Within r2SCAN, Y6TeS12 [R-3, No. 148] is found to have a wavelength of the reflectance dip of 610 nm and a R at the reflectance dip of 18 %.

Ag2NdTlS3 [Pnma, No. 62] was studied in r2SCAN, where its formation enthalpy equals -1.0 eV per atom.

La6RuRhPt2 [R3] was studied in r2SCAN, where its shear modulus equals 16.0 GPa, its Young's modulus of elasticity equals 42.6 GPa, its Poisson's ratio ν equals 0.33, its density ρ equals 7.79 g/cm³, its bulk modulus (K) equals 41.9 GPa and its universal anisotropy factor AU equals 0.16.

Within r2SCAN, Y2Co2Al [Immm] is found to have a C_abs/V of a small sphere in water (400–700 nm) of 17 μm²/μm³ and a C_abs/V of a small sphere in water (700–1350 nm) of 5.2 μm²/μm³.

Within r2SCAN, Ag4Ca3Ge4 [Immm, No. 71] is found to have a bare intraband plasma frequency ħω_p of 3.76 eV, a lowest bare plasma energy over all polarisations of 3.26 eV, an energy of the lowest plasmon mode of 12.67 eV, a fraction of incident sunlight absorbed by an opaque specimen of 49 %, a daylight transmittance of a 10 nm film of 44 % and a hyperbolic spectral bandwidth Δ(ħω) of 0.00 eV.

Within r2SCAN, ZnY4Se3 [Pm-3m, No. 221] is found to have a plasma frequency of 2.75 eV, a Fermi-surface rms average of vF of 3.64 ×10⁵ m/s and a ρ0λ product of 27.1 ×10⁻¹⁶ Ω m².

Within r2SCAN+rVV10, C23H32O6 [P1, No. 1] is found to have a ΔE_hull of 134 meV atom⁻¹, an E_coh per atom of 4.70 eV per atom and a density ρ of 1.40 g/cm³.

NaTlPaCl6 [P-31c] was studied in r2SCAN+rVV10, where its Js equals 0.041 T.